Within LAK on r²SCAN geometries, an H atom (neighbours Ga at 1.55 Å (which has 4 O); nearest O at 2.56 and 2.61 Å) at an O vacancy holding one H (charge -1; as H on metal; the missing O was bonded to 1 In and 2 Ga; nearest metals Ga at 1.7 Å, Ga at 1.9 Å, In at 1.9 Å, In at 3.2 Å and In at 3.3 Å) in amorphous In-Ga oxide (In:Ga = 2:1) (remark: such values missed their lab check, which had only other elements; a learned potential made the glass; it may ionize in a larger cell; metals trap two of the electrons, and in HSE06 such forms are almost never as stable as charge +1) is found to have a quadrupole coupling C_Q of ²H of 0.078 MHz and a field-gradient asymmetry η of 0.08.
An H atom (of a hydroxyl; nearest O at 1.028 and 1.46 Å; its O has Ga at 1.87 Å (which has 4 O), In at 2.18 Å (6 O)) at interstitial H (charge +1; as a hydroxyl; nearest metals Ga at 2.3 Å, Zn at 2.5 Å, Ga at 2.7 Å, In at 2.7 Å and Ga at 3.0 Å) in amorphous multicomponent oxide with In, Ga and Zn cations in a mole ratio of 3:2:1 was studied in HSE06 on r²SCAN geometries (remark: such values missed their lab check, which had only other elements; a learned potential made the glass), where its quadrupole coupling C_Q of ²H equals 0.136 MHz and its field-gradient asymmetry η equals 0.15.